First-principles data

With r²SCAN-D4//ωB97X-D3(BJ), we obtain for the dissociative attachment of a free electron to HfF2Cl2 (gas phase, products HfF2Cl⁻ and Cl) (remark: not checked against measurements) a 0 K thermochemical threshold energy of 4.22 eV.

Calculations on the gas-phase dissociative electron attachment e⁻ + Hf(NMe2)(OH)3 → Hf(OH)3 + NMe2⁻ with r²SCAN-D4//ωB97X-D3(BJ) (remark: not checked against measurements) yield a 0 K thermochemical threshold energy of 3.33 eV.